Computed values

compound	case	method	remark	result
near-interfacial oxygen vacancy in the SiO₂/Si(110) system	0.1 Å into the Si from interface 1, total charge 0, reaction: Si-Si + H2 → Si-H + H-Si	r2SCAN+rVV10 + transition-state theory with a kT/h prefactor	one path at one site in one model; not checked against measurements	log10 of the zero-point-corrected forward rate per second (at 125 °C) -15.3; log10 of the zero-point-corrected forward rate per second (at 400 °C) -3.6; log10 of the zero-point-corrected reverse rate per second (at 125 °C) -16.4; log10 of the zero-point-corrected reverse rate per second (at 400 °C) -4.2
clean GaAs(111)B(2×2) slab	reaction H2O(g) → OH* + H* (dissociative adsorption) at two atoms of one trimer (bare As and bare As), 1.66 nm² supercell	RPBE//r2SCAN+rVV10	r2SCAN+rVV10 missed its lab check on barriers	activation barrier (from the adsorbed state) 2.35 eV; transition-state energy (relative to the separated reactants) 2.42 eV; overall barrier (largest rise from any state to a later one) 2.42 eV